Calculated properties

α-cristobalite SiO2(101) with a single-silanol density of 4.9 nm⁻², reaction O-SiH2(OH)* + H2O → O-SiH(OH)2* + H2 (co-reactant's ligand exchange; following O-H* + SiH2(NEt2)2 → O-SiH2(NEt2)* + HNEt2 and then O-SiH2(NEt2)* + H2O → O-SiH2(OH)* + HNEt2; the grafted Si is bonded to one O of the surface), 1.63 nm² cell by transition-state theory on HSE06-D3(BJ)//r2SCAN+rVV10 with a CCSD(T) cluster correction (remark: r2SCAN+rVV10 missed its lab check on barriers; a higher saddle may lie on the way) => decadic logarithm of the unimolecular rate constant (s⁻¹) for reaction of the adsorbed complex at 300 °C -3.5, decadic logarithm of the unimolecular rate constant (s⁻¹) for reaction of the adsorbed complex at 400 °C -1.4